DFT results

Within r²SCAN, a neutral Hf$_\text{i}$ center in intermetallic Hf$_6$PdIn$_2$ in P-62m (27 atoms/cell) is found to have an average DOS within approximately ±0.4 eV of the Fermi level of 0.793 states/eV per atom.